According to PBEsol, the point defect Fe_C in 4H-SiC (4H structure, Fe displaced from the quasi-cubic C site on relaxation, defect charge +2, 2 unpaired spins) (remark: from a small supercell, whose images affect the defect strongly; rough, as it relaxed to another structure than r2SCAN's; that move may be an artifact of one k-point; sensitive to a small gap between the defect's levels) has a k_stretch(Fe–C) for the 2 nearest C neighbouring Fe or its starting site of 5.5 eV/Å², a longitudinal spring constant between iron and its 3rd nearest carbon atom among the neighbors of its relaxed and initial positions of 6.5 eV/Å², a k_stretch(Fe–Si) for the 2 nearest Si neighbouring Fe or its starting site of 12.2 eV/Å², a longitudinal spring constant between iron and its 3rd nearest silicon atom among the neighbors of its relaxed and initial positions of 10.0 eV/Å², a longitudinal spring constant between iron and its 4th nearest silicon atom among the neighbors of its relaxed and initial positions of 4.2 eV/Å² and a longitudinal spring constant between iron and its 5th nearest silicon atom among the neighbors of its relaxed and initial positions of -1.6 eV/Å².